Crystal & Symmetry & Case & Method & Remark & Computed band gap [eV] & measured \\
\hline
Sc2Rh3In2 & R-3m & - & N12 & - & 0.0 & - \\
SrSbAsO6 & P312 & - & HISS & - & 6.1 & - \\
InGaTe2 & P3m1 & - & DFT-LDA & doubtful: the gap is so narrow that the bands may be crossed or inverted & 0.1 & - \\
monoclinic AlSiTe3 & C2/m, monoclinic & (001) in-plane biaxial strain of +1.5% & evGW@r²SCAN & - & 1.9 & - \\
rhombohedral Bi3Sb3WO12 & R3, rhombohedral & - & DSH & - & 4.0 & - \\
triclinic Ca2K2IBr5 & P1, triclinic & - & HSE06 hybrid DFT & - & 5.4 & - \\
rhombohedral Mo4Hf & R-3m, rhombohedral & - & HISS & - & 0.0 & - \\
triclinic ZnAgCuSiSTe3 & P1, triclinic & (001) plane strained biaxially by +1.6%, remaining dimensions unchanged & r²SCAN+rVV10 & - & 0.5 & - \\
tetragonal CoHfGe2 & P4/nmm, tetragonal & - & DFT-LDA & - & 0.0 & - \\
rock-salt GaN & Fm-3m & +1% uniaxial strain along [001] & r2SCAN meta-GGA & - & 1.0 & unstrained GaN (hexagonal, P63mc): band gap = 3.5 eV (0 K) \\
cubic AlCu2 & Fm-3m, cubic & - & rSCAN & - & 0.0 & - \\
monoclinic AgHfSc & P2_1/m, monoclinic & - & HSE06 hybrid DFT & - & 0.0 & - \\